With r²SCAN, we obtain for a near-interface O vacancy in a-SiO2/β-Ga2O3(010) (1.5 Å into the amorphous SiO2 from interface 1, at a site bonded to 2 Si, Fermi level at the VBM of β-Ga2O3, against O2 molecules) (remark: one site in one model; not checked against measurements) a defect formation energy in charge state 0 of 5.50 eV.
Calculations on gaseous AlMeI (name: iodo(methyl)aluminium) with binary-encounter-Bethe (BEB) theory on Hartree-Fock orbitals with an ωB97M-V threshold (remark: this method missed its lab check) yield a σ_max (total electron-impact ionization) of 11.9 Å².
With r2SCAN+rVV10//rev-vdW-DF2, we obtain for SiH3N(CH3)2 on the CH3O-modified NbSi2(10-12) slab (silicon termination, initial CH3O surface density 3.9 per nm²) (simulation cell of 1.53 nm² in the surface plane) (remark: the same calculation in rev-vdW-DF2 missed its lab check on clean surfaces; an adsorbed state may be short-lived; it may split as it lands) a shift in adsorption energy vs. the clean surface (positive if weaker) of 0.69 eV.
Calculations on gaseous AlMe(Me-amd) (name: (N,N'-dimethylacetamidinato)(methyl)aluminium) with binary-encounter-Bethe (BEB) theory on G0W0 levels//ωB97X-D3(BJ) (remark: not checked against measurements) yield an ionization rate constant Kiz for Maxwellian electrons at Te = 2 eV of 1.7e-15 m³/s, an ionization rate constant Kiz for Maxwellian electrons at Te = 3 eV of 8.5e-15 m³/s, an ionization rate constant Kiz for Maxwellian electrons at Te = 5 eV of 4e-14 m³/s and an ionization rate constant Kiz for Maxwellian electrons at Te = 10 eV of 1.8e-13 m³/s.
Calculations on a Ga atom (bonded to 4 O; 3.82 Å from the defect) at interstitial H (charge -1; as H on metal; nearest metals In at 1.9 Å, In at 2.0 Å, In at 2.3 Å, Ga at 3.2 Å and In at 3.3 Å) in indium gallium oxide (amorphous, 2 In per 1 Ga) with HSE06 on r2SCAN geometries (remark: such values missed their lab check; a learned potential made the glass; usually not the lowest form at this charge) yield a ⁷¹Ga quadrupolar coupling constant C_Q of 13.1 MHz.
Calculations on a W atom (in F5W; bonded to 5 F, and to As of the surface) of the adsorbed product of the step WF6 → WF5* + F* on clean GaAs(110) (coverage 0.74 × 10¹⁴ cm⁻²) with HSE06 ΔSCF on r2SCAN+rVV10 geometries (remark: its lab check passed, but had no case like this; its calibration, in a metal, may not carry over; the product may have lower forms; less sure, as electrons probably drifted into a level that the hole pulls down; less sure for a transition metal in a compound) yield an EB(W 4f7/2) (adsorbate-free surface E_vac = 0, calibrated to one experimental line) of 40.71 eV.
Calculations on W on Au's site at the coherent twin boundary on (111) in Au (Fm-3m) with r²SCAN (remark: this method missed its lab check) yield a change in fault energy per 1% of sites, estimated for a dilute random solid solution of 3.1 mJ/m².
With r2SCAN molecular dynamics, we obtain for the recoil ejection of HfF from the surface of rearranged form of amorphous HfO2 with F, then modified (added HF: 1.7 per nm²) (outward-normal kick to the whole HfF group, 4 Hf-F and 1 Hf-O bonds to the surface, Hf 1.84 Å below the highest atom, 1.19 nm² cell, 0 K) (remark: not checked against measurements; may be off, as the trajectory didn't conserve energy well; a learned potential made the glass) a residual outward E_trans of escaped HfF4 (est., E_recoil = 12.23 eV) of 0.53 eV.
With optB88-vdW on rev-vdW-DF2 geometries, we obtain for an ordered monolayer of the carboxylic acid C19H38O2 (R-COOH → RCOO* + ½ H2, R = octadecyl) on pristine Ta-terminated θ-TaN (0001) surface (grafting density 5.38 molecules/nm², 2 per simulation cell) (remark: not checked against measurements; noisy by about 0.05 eV) a WF of the uncoated surface of 5.26 eV.
With GGA-PBEsol, we obtain for the band of the Si-H stretch of SiH bonded to three Si (one mode per cell) at the reacting site after the step Ge2H6(g) → Ge2H5* + H* (at two bonded surface atoms (bare Si and bare Si)) on otherwise H-covered Si(110) (1.3 nm² cell) (remark: the product may have lower forms) a d_avg of the bonds involved in the stretching mode of 1.510 Å.
With RPBE//rev-vdW-DF2, we obtain for the SiI adsorbate on the silicon-terminated (10-12) face of TaSi2 already covered by 7.9 additional silicon atoms per square nanometer (simulation cell of 1.53 nm² in the surface plane) (remark: the same calculation in rev-vdW-DF2 missed its lab check on clean surfaces; the surface itself rearranges) a ΔE_form with SiH4, HI and H2 gases as the energy reference of -0.84 eV and a shift in adsorption energy vs. the clean surface (positive if weaker) of 0.27 eV.
Calculations on the elementary step Al(CH3)3Cl* + NiCl* → Al(CH3)2Cl* + Ni(CH3)Cl* on Al-terminated NiAl(100) with rev-vdW-DF2 (remark: this method missed its lab check; a bond is so stretched that an adsorbate may be little more than its pieces; the saddle has no imaginary mode on a rigid slab; close to its periodic image, so may depend on the cell's size) yield a ΔE‡ from the separately adsorbed reactants of 0.65 eV.